{"compound": "kesterite-type Li2CuPS4", "method": "DFT-PBEsol", "remark": "without LO-TO splitting", "highest optical phonon frequency at Γ [cm⁻¹]": 506}
{"compound": "ordered Ga0.2Al0.8P0.2Sb0.8", "space_group": "R3m, No. 160", "system": "+3% biaxial (0001) strain at constant perpendicular cell length", "method": "DFT-PBEsol", "remark": "without LO-TO splitting", "highest optical phonon frequency at Γ [cm⁻¹]": 397}